Computed values

orthorhombic NiMn<sub>5</sub>O<sub>4</sub>(BO<sub>3</sub>)<sub>2</sub> in Pmc2<sub>1</sub> / r2SCAN+U shifted to the HSE06 gap / direct absorption coefficient at 589 nm 10 per μm